Q: What does LC-ωPBE give for SnHfO₄ (I4₁/a, no. 88) (remark: doubtful: the cell and its end members may not have kept one structure)?
A: The mixing enthalpy with respect to P42/nmc HfO₂ and P42/nmc SnO₂ is -33.54 meV atom⁻¹.

Task: estimate the r²SCAN result for HfSn3O8 (I-42m) (remark: doubtful: the cell and its end members may not have kept one structure).
Answer: mixing enthalpy with respect to P42/nmc HfO₂ and P42/nmc SnO₂ -10.55 meV atom⁻¹